Calculated properties

SiMe2Cl2 adsorbed on bare monoclinic HfO2(-111), coverage 0.76 per nm², reacted: split into SiC2H6Cl (on Hf and O) and Cl (on Hf), 1 Si-Cl bond opened by r2SCAN+rVV10 (remark: not checked against measurements; other products may be lower) → reaction energy for chemisorption from the gas, with reaction at the surface (negative = exothermic) -2.85 eV